Calculated properties

Calculations on a neutral Al-on-Ga antisite (AlGa) (site 3 of 4) in AlGa₂PSb₂ (space group P1) (36-atom cell, from the pure elements) with vdW-DF-cx (remark: doubtful: it includes the strain energy of another functional's geometry) yield a defect formation energy of -0.26 eV. Calculations on a neutral In-on-Bi antisite (InBi) in Bi₂InTi₅ (space group C2/c) (32-atom cell, from the pure elements) with r2SCAN meta-GGA yield a defect formation energy of 0.18 eV. With vdW-DF-C09, we obtain for a neutral Ir-on-Pt antisite (site 2 of 2) in La8IrPt5 (space group I-4) (28-atom cell, from the pure elements) (remark: doubtful: it includes the strain energy of another functional's geometry) a defect formation energy of 0.79 eV. With r2SCAN meta-GGA, we obtain for a neutral Cu vacancy (next to 1 Ca, 12 Cu and 1 Si) in CaCu11Si (space group P-1) (26-atom cell, from the pure elements) a defect formation energy of 0.92 eV.